First-principles data

tetragonal (P42/nmc) Hf0.5Zr0.5O2 with N on 9.38% of the anion sites and compensating vacancies on 4.69% of the O sites, stress-free, one quasi-random Hf16Zr16O55N6 cell by DFT-PBEsol (remark: the same calculation in r2SCAN+rVV10 missed its lab check) → mean static permittivity (at fixed strain) 38.0, lowest principal static permittivity (at fixed strain) 24.4, middle principal static permittivity (at fixed strain) 36.9, highest principal static permittivity (at fixed strain) 52.8
neutral loss of NC4H8 on electron ionization of gaseous ZnCl(NC4H8) (products: ZnCl⁺ + NC4H8 + 2 e⁻), ligand: pyrrolidino by PBE0-D3(BJ)//ωB97X-D3(BJ) (remark: not checked against measurements) → thermochemical threshold energy at 0 K 11.61 eV
adsorbed SiCl3OH on Si-terminated Mo5Si3(110) by rev-vdW-DF2 (remark: this method missed its lab check) → adsorption energy (negative if bound) -0.49 eV, formation energy (against H2O(g), SiH4(g), HCl(g) and H2(g)) -3.77 eV
alpha-quartz SiO2 [P3221], Sn on Si's site next to interstitial H, charge 0, spin 1/2, about C1 symmetry, nucleus: O with 1 Si at 1.60 Å and 1 Sn at 2.01 Å, 2.01 Å from the atom with the most spin by PBEsol on HSE06 geometries → isotropic ¹⁷O hyperfine coupling a -68.5 MHz, axial ¹⁷O hyperfine coupling b (A∥ = a + 2b) -21.9 MHz, quadrupole coupling eQVzz/h of ¹⁷O -4.08 MHz, net spin on the atom (in its Voronoi cell) 0.137 electrons
cubic AlNi [Pm-3m], [111] tensile test at a constant confining pressure of 4 GPa, other stresses relaxed, stress and strain measured from the hydrostatically compressed state by DFT-PBEsol (remark: past the first instability in r2SCAN) → true tensile stress (at 15% tensile strain) 24.2 GPa, true tensile stress (at 17.5% tensile strain) 25.0 GPa, true tensile stress (at 20% tensile strain) 25.6 GPa, true tensile stress (at 22.5% tensile strain) 25.9 GPa, true tensile stress (at 25% tensile strain) 26.0 GPa, true tensile stress (at 27.5% tensile strain) 25.8 GPa
bare Ru(0001) surface, reaction HfCpCl3 → Hf(C5H5)Cl2* + Cl* (HfCpCl3 = trichloro(cyclopentadienyl)hafnium) at a full inhibitor layer of acetic acid (bound by AcOH → C2H3O2* + ½ H2; 7.6 per nm²), slab cell with a surface area of 1.57 nm² by optB88-vdW//r2SCAN+rVV10 (remark: not checked against measurements; from a constrained structure, not a true saddle; the inhibitors move aside, over an unknown barrier) → transition-state energy (relative to the separated reactants) 4.84 eV, activation barrier (from the adsorbed state) 5.40 eV, shift of the transition-state energy by the inhibitor (inhibited less uninhibited surface, each at its best site) 7.13 eV
3C-SiC [F-43m], Ag in an interstitial position (Ag_{i}) by DFT-r2SCAN (remark: this charge state isn't settled) → distance from the Ag atom to its nearest neighbour, C (charge +2) 1.99 Å
amorphous In-Ga-Zn oxide (In:Ga:Zn = 1:4:1), Ga atom (bonded to 4 O; 3.38 Å from the defect) at interstitial H (charge -1; as H on metal; nearest metals Ga at 1.6 Å, Zn at 2.5 Å, Ga at 2.7 Å, In at 2.9 Å and In at 3.3 Å) by DFT-r2SCAN (remark: such values missed their lab check; a learned potential made the glass; usually not the lowest form at this charge) → quadrupole coupling C_Q of ⁷¹Ga 20.3 MHz, field-gradient asymmetry η 0.10
CHCHC/ε-TaN(10-11) (N-terminated surface) by rev-vdW-DF2 (remark: this method missed its lab check) → formation energy (against CH4(g) and H2(g)) 2.73 eV
fluorinated wurtzite ZnO(10-10) with 11.9 F/nm², ligand transfer F* + SiCl4 → Cl* + SiFCl3, which hands Cl to a top Zn atom (originally bonded to 4 F and 1 O), A = 1.34 nm² per surface cell by rev-vdW-DF2//r2SCAN+rVV10 (remark: r2SCAN+rVV10 missed its lab check on barriers; the surface is metastable, as it has a lower form) → activation barrier (from the adsorbed state) 0.60 eV, transition-state energy (relative to the separated reactants) 0.23 eV, reverse barrier (from the adsorbed products) 1.53 eV, overall barrier (largest rise from any state to a later one, desorption included) 0.60 eV
Re(0001) with a terrace F coverage of 3.8 nm⁻², etch step *ReF2 + *F → ReF3(g) (the Re is an adatom, and takes F from the terrace), A = 1.05 nm² per surface cell by r2SCAN+rVV10 (remark: not checked against measurements) → activation barrier 0.71 eV
the gas-phase reaction LaEt3 → LaEt2 + Et by a collision-limit estimate on CCSD(T)//PBE0-D3(BJ) (remark: not checked against measurements) → log10 of an upper bound on the high-pressure rate constant in s⁻¹ (200 °C) -8.6, log10 of an upper bound on the high-pressure rate constant in s⁻¹ (300 °C) -3.6, log10 of an upper bound on the high-pressure rate constant in s⁻¹ (400 °C) -0.1
a 4-layer stack of H-MoTe2 in AbA BcB CaC AbA stacking, sites lettered from the bottom, anions in capitals by DFT (LDA) (remark: not checked against measurements) → spacing between the facing atomic planes of layers 1 and 2 (from the bottom) 3.331 Å, spacing between the facing atomic planes of layers 2 and 3 (from the bottom) 3.339 Å, spacing between the facing atomic planes of layers 3 and 4 (from the bottom) 3.332 Å
isolated Li⁰–B⁰ atom pair, lowest state found, referenced to the free atoms by scalar-relativistic CCSD(T) (remark: not checked against measurements) → interaction energy (0.05 Å apart) 3294.9 eV, interaction energy (0.07 Å apart) 2137.0 eV, interaction energy (0.1 Å apart) 1314.6 eV, interaction energy (0.125 Å apart) 955.2 eV, interaction energy (0.15 Å apart) 727.7 eV, interaction energy (0.2 Å apart) 458.9 eV
Cl atom transfer from adsorbed MoOCl2 to the Si-terminated (112) surface of tetragonal MoSi2, leaving MoOCl* by r2SCAN+rVV10//rev-vdW-DF2 (remark: the same calculation in rev-vdW-DF2 missed its lab check) → activation barrier from the adsorbed reactant 0.14 eV
a regular Si-O bond near the interface of amorphous SiO2 on amorphous InGaZnO4 (model 2), 2.1 Å into the amorphous SiO2 from interface 1, total charge 0, reaction: Si-O + HCl → Si-Cl + H-O by RPBE (remark: one path at one site in one model; may include a change elsewhere in the stack; not checked against measurements) → forward barrier 1.27 eV, reverse barrier 0.42 eV, reaction energy (final less initial state) 0.85 eV
6-atom Ti cluster on the Cu(100) surface, not reacted with the substrate by r2SCAN+rVV10 (remark: this method missed its lab check; a larger cell may hold a lower, longer shape; rests on an intact structure that is metastable against reacting with the surface; its magnetic state differs between methods) → energy of the heaped or upright form less the flat-lying form 0.48 eV
antipolar orthorhombic (Pbca) HfO2 with Si on 12.5% of the cation sites, with the dopants filling adjacent cation planes in turn, normal to the polar phase's a axis, no external stress, supercell composition Hf28Si4O64 by r2SCAN+rVV10 → volume per cation site 32.13 Å³
amorphous Y2Si2O7, reaction Y-O + HF → Y-F + H-O of one molecule with one Y-O bond, mean over 3 typical bonds by r2SCAN+rVV10 (remark: this method missed its lab check on reaction energies; a learned potential made the glass; the search is unsure in glasses with a metal; many such bonds gave no path; at some sites the attacked bond doesn't fully break) → reaction energy (from the free gas and the empty glass, negative if favourable) -0.64 eV
isolated Cu⁰–Ga⁰ atom pair, lowest-energy spin-unrestricted solution found by scalar-relativistic Hartree-Fock (remark: unlike r2SCAN's) → net number of unpaired spins (0.9 Å apart) 4, net number of unpaired spins (1 Å apart) 4, net number of unpaired spins (1.4 Å apart) 2, net number of unpaired spins (1.5 Å apart) 2, net number of unpaired spins (1.6 Å apart) 2, net number of unpaired spins (1.8 Å apart) 2
amorphous InGaZnO4 cooled from the melt at 270 K/ps, O atom (of a hydroxyl; neighbours Zn at 1.98 Å (which has 4 O), Zn at 1.99 Å (5 O), In at 2.13 Å (5 O); H at 1.030 Å; 1.03 Å from the defect) at interstitial H (charge +1; as a hydroxyl; nearest metals Zn at 2.4 Å, Zn at 2.5 Å, Zn at 2.6 Å, Ga at 2.6 Å and In at 2.6 Å), spectral broadening 1 eV, measured ZnO peak used as the energy calibration standard by r2SCAN with a full core hole (remark: not checked against measurements; a learned potential made the glass) → peak cross-section of the O K-edge absorption (1st of 2 peaks) 1.49 Mb, peak cross-section of the O K-edge absorption (2nd of 2 peaks) 0.34 Mb
amorphous Al2O3 with an unpassivated surface, reaction AlCl3(PMe3)* + PMe3(g) → AlCl3(PMe3)2* at a top Al atom (originally bonded to 3 O), A = 1.11 nm² per surface cell by ωB97M-V//r2SCAN+rVV10 (remark: not checked against measurements; a state may be metastable; one patch of a glass that a learned potential made) → reaction energy of the ligand's uptake -0.26 eV
aqueous oxidation of the Si-Ge bond of SiH-Ge at a corner of a ten-atom cage cut from silicon and capped with H, as on a (111) face, with Si elsewhere (a cluster model of SiGe) by H2O2, 3 additional explicit water molecules, 1 M etchant, stepwise oxidation by ωB97M-V/SMD//B3LYP-D4 (remark: this method missed its lab check) → Gibbs energy of the reactant complex relative to the separated reactants (25 °C) 28.9 kJ/mol, Gibbs energy of the intermediate relative to the separated reactants (adduct, 25 °C) 99.7 kJ/mol, Gibbs energy of the second transition state relative to the separated reactants (Ge-O forms, Si-Ge breaks, O-O breaks and H transfer, 25 °C) 139.4 kJ/mol, Gibbs energy of the product complex relative to the separated reactants (25 °C) -374.3 kJ/mol
4-layer WSe2 slab with stacking order AbA BcB CaC AbA, stacking listed bottom to top, anions in uppercase, under an out-of-plane electric field D/ε0, positive pointing up, fixed atomic positions by DFT (LDA) (remark: not checked against measurements) → theoretical band gap at -2 V/nm 0.975 eV, theoretical band gap at -1 V/nm 1.028 eV, theoretical band gap at -0.4 V/nm 1.020 eV, theoretical band gap at 0 V/nm 0.997 eV, theoretical band gap at 0.4 V/nm 0.963 eV, theoretical band gap at 1 V/nm 0.895 eV
gas-phase abstraction from SiH4 by atomic oxygen to form SiH3 and OH by r2SCAN-D4//ωB97X-D3(BJ) (remark: the same calculation in ωB97M-V missed its lab check on activation energies; a structure keeps a stray imaginary mode) → activation enthalpy at 298 K (from separated reactants, triplet path) -26.4 kJ/mol
intermediate of the gas-phase reaction Al(CH3CH(CH3)O)(CH3)2 + SiH(OSiH3)3 → Al(Si(OSiH3)3)(CH3)2 + CH3CH(CH3)OH, singlet, whose only reacting bonds are the old Al-O and the new H-O; second reactant: a molecular model of a hydride; surface modeled: silica by PBE0-D3(BJ)//ωB97X-D3(BJ) (remark: not checked against measurements) → enthalpy at 298 K relative to the separated reactants 69.9 kJ/mol
N atom transfer from adsorbed CCN to the Al-terminated Al3Ta(110) surface, leaving C2* by harmonic transition-state theory on RPBE//rev-vdW-DF2 → log10 of the forward rate constant in s⁻¹ (200 °C) -3.1, log10 of the forward rate constant in s⁻¹ (300 °C) -0.3, log10 of the forward rate constant in s⁻¹ (400 °C) 1.6, log10 of the backward rate constant in s⁻¹ (300 °C, per site at unit coverages) 4.3
the reaction CHNH2* → NH2* + CH* on Co/Si-terminated CoSi(100) by harmonic transition-state theory on rev-vdW-DF2 (remark: this method missed its lab check on barriers) → log10 of the forward rate constant in s⁻¹ (200 °C) 0.1, log10 of the forward rate constant in s⁻¹ (300 °C) 2.5, log10 of the forward rate constant in s⁻¹ (400 °C) 4.2, log10 of the backward rate constant in s⁻¹ (300 °C, per site at unit coverages) -1.4
cyclo[CH(SiH)CHCHCHCH](ads) → Cp(ads) + SiH(ads) on the Si-terminated (111) surface of C54-TiSi2 by optB88-vdW//rev-vdW-DF2 (remark: the same calculation in rev-vdW-DF2 missed its lab check) → activation barrier from the adsorbed reactant 0.62 eV
cubic Si [Fd-3m], recoil event initiated on the silicon sublattice, E_PKA = 22.6 eV, one run, T = 0 K, 144 atoms, CN = 4 (Si), initial velocity along [-1 0.19 0], 47° off the PKA→bonded neighbor vector, impact parameter b = 1.5 Å to Si 4.3 Å ahead by RPBE on r2SCAN geometries (remark: not checked against measurements) → potential energy over the perfect crystal's (at the trajectory's highest frame) 18.04 eV
Gd-doped wurtzite GaN with Gd on 16.7% of cation sites, (0001) film, -1% epitaxial strain, one Ga40Gd8N48 SQS supercell by r2SCAN+rVV10 (remark: not checked against measurements) → longitudinal sound speed along c at open circuit 6.84 km/s
cubic WN [Pm-3m], Ru at the N position (RuN), chemical-potential range limited by precipitation of the pure elements or by vacancies forming spontaneously, without other compounds as competing phases by PBEsol on r2SCAN geometries (remark: not checked against measurements) → solution energy (W-rich, Ru from bulk Ru) 1.75 eV, solution energy (N-rich, Ru from bulk Ru) 2.84 eV